Calculated properties

Calculations on BaPt2As (No. 122) (-2% uniaxial strain along [110]) with PET-OMat-S (machine-learned potential) yield a strain energy of 0.846 meV/atom and a uniaxial stress (+ tensile, − compressive) of -0.497 GPa.
Calculations on cubic aluminum nitride (No. 216) (-0.5% uniaxial strain along [111]) with MACE-MPA-0 (machine-learned potential) yield a strain energy of 0.326 meV/atom and a uniaxial stress (+ tensile, − compressive) of -1.972 GPa.